DFT results

crystal, case, method, remark, result
"loss of H from cyclo[C(C(C)(CH3))CHCHC(CH2)CHCH]* to the surface, giving cyclo[C(C(C)(CH3))CHCC(CH2)CHCH]* + H*, on Ru(0001)", -, rev-vdW-DF2, not checked against measurements, reaction energy with each species adsorbed separately 0.30 eV
r-TiO2 (rutile phase), "(110) film strained 50% of the way to the lattice of RhO2, space group Cmm2", DFT (PBEsol), not checked against measurements, strain energy relative to the unstrained cell 20.1 meV per formula unit; mean biaxial stress (negative if compressive) 1.8 GPa; in-plane strain εa imposed through the basal lattice constant (tensile > 0) -1.37 %; in-plane epitaxial strain applied through c (positive for tension) 2.39 %